{"compound": "triclinic Ag3Zn4Al4", "space_group": "P-1", "system": "neutral vacant silver site (Va_Ag) (next to 2 Ag, 5 Al and 5 Zn), calculated in a cell of 33 atoms", "method": "BEEF-vdW", "D(E) averaged from about 0.4 eV below to about 0.4 eV above EF [states/eV per atom]": 0.318}
{"compound": "tetragonal YGa6Al", "space_group": "P4/mmm", "system": "neutral vacant gallium site (Va_Ga) (site 1 of 2), calculated in a cell of 64 atoms", "method": "hybrid DFT (HSE06)", "D(E) averaged from about 0.4 eV below to about 0.4 eV above EF [states/eV per atom]": 0.354}